Simulation summary

formula	space group	case	method	remark	result
exchange reaction WBr5(g) + Al(CH3)3(g) → W(CH3)Br4(g) + Al(CH3)2Br(g)	-	-	ωB97M-V//ωB97X-D3(BJ)	not checked against measurements; strong spin-orbit coupling is left out	298 K reaction enthalpy -77.8 kJ mol⁻¹; Gibbs free energy of reaction at 100 °C and 1 bar -80.0 kJ mol⁻¹; Gibbs free energy of reaction at 200 °C and 1 bar -81.0 kJ mol⁻¹; Gibbs free energy of reaction at 300 °C and 1 bar -82.2 kJ mol⁻¹; Gibbs free energy of reaction at 400 °C and 1 bar -83.3 kJ mol⁻¹
Au(PCl3)Cl as a crystalline solid	-	molecular crystal, space group P21/c, 4 formula units per primitive cell	rev-vdW-DF2	-	mean Au-Cl bond length 2.303 Å; mean Au-P bond length 2.228 Å; min. intermol. Cl-Cl dist. 3.23 Å; nearest Cl–P distance between neighboring molecules 4.00 Å; min. intermol. Au-Au dist. 3.05 Å
bixbyite yttrium sesquioxide	-	Al_Y–Zr_Y, charge -1, on the Y site with 6 O at 2.25 to 2.33 Å, atom: Zr with 6 O at 2.01 to 2.23 Å, part of the defect	r2SCAN ΔSCF	such values missed their lab check, which had only other elements; less sure, as charge may have moved towards the hole	Zr 3d core-level binding energy shift relative to substitutional Zr on the Y site in charge state +1 -0.92 eV; final-state contribution to the Zr 3d core-level shift relative to Zr on the Y site in charge state +1 -0.30 eV
orthorhombic Al6Re intermetallic	Cmcm	rearranged defect that replaces one Al with Cl	RPBE + defect scattering theory	not checked against measurements; only the initial slope, as a whole at.% may add far less; less reliable, as a host atom has left its site	orientationally averaged specific residual resistivity (dilute limit) 68.5 μΩ cm per at.%
reaction Ti(CH3CH(CH3)O)2* → Ti(CH3CH(CH3)O)(CH3C(CH3)O)* + H* on Si/Ti-terminated Ti5Si3(0001)	-	-	harmonic transition-state theory on rev-vdW-DF2	this method missed its lab check on barriers; the program warned about an electronic state	log10(k1/s⁻¹), forward step, T = 200 °C 10.8; log10(k1/s⁻¹), forward step, T = 300 °C 11.1; log10(k1/s⁻¹), forward step, T = 400 °C 11.4; base-10 logarithm of the per-site reverse rate constant in s⁻¹ at 300 °C and unit coverages 0.5
bare W(110)	-	Cl atom (bonded to 3 W of the surface) of the adsorbed product of the step TiCl4 → TiCl3* + Cl*, coverage 0.88 per nm²	r2SCAN ΔSCF on r2SCAN+rVV10 geometries	its lab check passed, but had no case like this; the product may have lower forms	binding energy of the Cl 2p3/2 photoemission line (zero at the Fermi level, calibrated using one measured line) 199.57 eV
H2 on the methylcyclopentadienyl-modified Rh(111) slab (initial MeCp surface density 2.5 per nm²)	-	1.57 nm² cell	rev-vdW-DF2	this method missed its lab check on clean surfaces; an adsorbed state may be short-lived; only a state on top of the layer, and a chemisorbed one may have been missed; it may split as it lands	Ead (negative = bound) -0.07 eV
SiO2 on 4H-SiC(1-100)	-	O atom (bonded to 2 Si at 1.60 to 1.61 Å with an angle of 148°; 4.8 Å from the defect's centre; 2.5 Å into the amorphous SiO2 from the interface) at an O vacancy (charge 0; 5.4 Å into the amorphous SiO2 from the interface) in a stack	HSE06 ΔSCF	atoms' shifts narrowly missed their lab check; one small model of the interface	O 1s chemical shift from the average binding energy in the bulk-like region of the amorphous SiO2 in the absence of the defect -0.38 eV
cubic columbium carbide	Fm-3m	Zn diffusing by the vacancy mechanism, on Nb's site, paired with a vacancy of Nb	RPBE on r2SCAN geometries	not checked against measurements; the ideal crystal is unstable in this method	solute–vacancy binding energy (positive = attractive) -0.07 eV
rock-salt SrO supercell with 1 of its 16 Sr atoms replaced by Be	-	stress-free, space group R3m	r2SCAN+rVV10	not checked against measurements	VBM O fraction 0.92; VBM Sr fraction 0.08; Sr weight at the conduction band minimum (CBM) 0.93; O weight at the conduction band minimum (CBM) 0.06
sublimation 1/2 Al2(CH2SiMe3)4(OSiMe3)2(s) → AlC11H31OSi3(g) (CH2SiMe3 has SMILES C[Si](C)(C)[CH2-])	-	molecular crystal, space group P-1, 2 formula units per primitive cell, hypothetical packing copied from the In analogue	PBE0-D4//rev-vdW-DF2	the same calculation in rev-vdW-DF2 missed its lab check on differences between like compounds	static sublimation energy without vibrational contributions 178.9 kJ mol⁻¹; approximate solid-to-gas enthalpy change at 298 K (static energy change − 2RT) 174.0 kJ mol⁻¹
Mn_Si at the (113) twin boundary in C54 TiSi2	-	substituting for Si 0.5 Å from the boundary plane, one solute atom per 0.72 nm², with a the shortest axis and c the longest	DFT (r2SCAN)	not checked against measurements; the solute relaxes over 1 Å off that site	bulk-to-segregation-site energy difference for the solute, substitutional in bulk TiSi2 as reference (negative = exothermic segregation) -1.15 eV
fluorinated m-HfO2(-111) at a coverage of 18.3 F atoms nm⁻²	-	C atom (bonded to 3 H and C) of intact adsorbed EtCOOH, coverage 0.76 per nm²	r2SCAN on r2SCAN+rVV10 geometries	the surface is metastable, as it has a lower form; a bond of the surface opens	ground-state q_Bader(C) 0.04 e; final-state Bader charge of C, including the core-hole charge -1.08 e; adsorbate Bader electron gain in the core-hole state (overstates charge transfer) 0.07
zinc-blende InP	F-43m	O on P's site next to O on P's site, charge 0, C2v symmetry, local vibrational mode: the 4th highest of 5, shared by the defect's O and O	DFT (r2SCAN)	-	wave number within the harmonic approximation 366 cm⁻¹; ω_harm (¹⁸O substituted for ¹⁶O at both defect O atoms) 348 cm⁻¹
Ge(100)-p(2×2) (clean, buckled dimers)	-	Ga atom (bonded to 3 C, and to Ge of the surface) of intact adsorbed GaEt3, coverage 0.78 per nm²	PBEsol ΔSCF on r2SCAN+rVV10 geometries	its lab check passed, but had no case like this; its calibration, in a metal, may not carry over; at best metastable, as a reacted form is lower	Ga 2p3/2 binding energy (referenced to the vacuum level of the adsorbate-free surface, calibrated to one measured line) 1120.39 eV
amorphous phase of In-Ga-Zn-O with 3:2:1 cation stoichiometry	-	Zn atom (bonded to 4 O; 3.71 Å from the defect) at an O vacancy with one H 2.8 Å away (charge -1; as H on metal; the missing O was bonded to 4 In; the metals nearest to the vacant site are In at 1.7 Å, In at 2.0 Å, In at 2.2 Å, In at 2.4 Å and Ga at 3.4 Å)	LAK on r2SCAN geometries	such values missed their lab check; a learned potential made the glass; it may ionize in a larger cell; metals trap two of the electrons, and in HSE06 such forms are almost never as stable as charge +1; the sign means little, as η is near 1	⁶⁷Zn C_Q -21.8 MHz